First-principles data

| Formula | Symmetry | System | Functional | Remark | Result |
|---|---|---|---|---|---|
| CdO<sub>2</sub>Zn | P3m1, No. 156 | - | PBEsol | - | volume 13.8 Å³/atom |
| Cl<sub>2</sub>CuLi | R-3m, No. 166 | - | PW91 | - | mean electron effective mass 0.38 m_e |
| C<sub>2</sub>InV | P6<sub>3</sub>mc, No. 186 | - | PET-OMat-S+D3(BJ) (machine-learned potential) | - | bulk modulus 151 GPa |
| Ge<sub>5</sub>N<sub>8</sub>Si | Pm, No. 6 | -1.5% axial strain along [010] at fixed cross-section | PBEsol | doubtful | hole mass (harmonic mean over directions) 3.314 m_e; energy relative to the unstrained cell 3.877 meV/atom |